Simulation summary

tetragonal ordered Hf0.5Zr1.5Pt [P4mm] / DFT (r2SCAN) (remark: without LO-TO splitting) / highest zone-center phonon: 227 cm-1
In2GaF5 [I4mm], +2% uniaxial strain along [110] / hybrid DFT (HSE06) / calculated smallest direct gap: 3.503 eV
trigonal TiSnPtS6 [P3m1], [1-100]–[11-20] shear strain: +1.8% / rVV10 (remark: doubtful: the cells may differ in a second way, such as a distortion that only some of them made, so their differences needn't come from the stated change) / lowest optical phonon at the zone centre (negative if imaginary): 24.25 cm⁻¹
rhombohedral ordered In0.75Al0.25As0.25Sb0.75 [R3m] / DFT (PBEsol) / volume: 31.6 Å³/atom